Calculated properties

Ba₁₆Pt₃Ag₅ in Cm, No. 8 | r²SCAN | Ba–Pt nearest-neighbor distance 3.12 Å | Ba–Ag nearest-neighbor distance 3.31 Å
Sr2Pd3AgGe4 in P-4m2 | r²SCAN | Pd–Ge nearest-neighbor distance 2.53 Å | Ag–Ge nearest-neighbor distance 2.60 Å | Sr–Ge nearest-neighbor distance 3.36 Å
ordered RhIn₀.₅Ga₀.₅ in P4/mmm, No. 123 | r²SCAN | Rh–Ga nearest-neighbor distance 2.59 Å | Rh–In nearest-neighbor distance 2.81 Å
Ce₄Sb₃ in I4̄3d, No. 220 | r2SCAN+rVV10 | Ce–Sb nearest-neighbor distance 3.20 Å
Sc₄ZrSb₅ in Immm, No. 71 | r2SCAN+rVV10 | Sc–Sb nearest-neighbor distance 2.92 Å | Zr–Sb nearest-neighbor distance 2.92 Å
WRu5 in P-62m | r²SCAN | d_NN(Ru–Ru) 2.66 Å | W–Ru nearest-neighbor distance 2.68 Å
Li₄MnSi₂S₇ in Cc, No. 9 | r²SCAN | Si–S nearest-neighbor distance 2.09 Å | Li–S nearest-neighbor distance 2.38 Å | Mn–S nearest-neighbor distance 2.39 Å
Ba₄AgAu in P4/mmm, No. 123 | r²SCAN | Ba–Au nearest-neighbor distance 3.44 Å | Ba–Ag nearest-neighbor distance 3.52 Å
Mg₅Ag₃ in I4/mmm, No. 139 | r²SCAN | Mg–Ag nearest-neighbor distance 2.83 Å | d_NN(Mg–Mg) 2.96 Å
Sr₂MgReO₆ in C2/m, No. 12 | r²SCAN | Re–O nearest-neighbor distance 1.91 Å | Mg–O nearest-neighbor distance 2.05 Å | Sr–O nearest-neighbor distance 2.58 Å
MnNBr₃ in C2/m, No. 12 | r2SCAN+U+rVV10 | d_NN(N–N) 1.09 Å | Mn–Br nearest-neighbor distance 2.44 Å
RaCr(PO₄)₂ in C2/m, No. 12 | r2SCAN+U | P–O nearest-neighbor distance 1.52 Å | Cr–O nearest-neighbor distance 1.84 Å | Ra–O nearest-neighbor distance 2.85 Å
Ti₂NiRh₂CuAl₂ in P4̄m2, No. 115 | r²SCAN | Ti–Ni nearest-neighbor distance 2.59 Å | Ti–Rh nearest-neighbor distance 2.59 Å | Ni–Al nearest-neighbor distance 2.60 Å | Rh–Al nearest-neighbor distance 2.60 Å | Cu–Al nearest-neighbor distance 2.61 Å
PbCdI₄ in C2/m, No. 12 | r2SCAN+rVV10 | Cd–I nearest-neighbor distance 3.00 Å | Pb–I nearest-neighbor distance 3.21 Å
V₆NiIr in Pm3̄, No. 200 | r²SCAN | d_NN(V–V) 2.32 Å | V–Ni nearest-neighbor distance 2.62 Å | V–Ir nearest-neighbor distance 2.63 Å
Ti₂ZnAl₃ in Cmmm, No. 65 | r²SCAN | d_NN(Al–Al) 2.73 Å | Ti–Zn nearest-neighbor distance 2.74 Å | Ti–Al nearest-neighbor distance 2.75 Å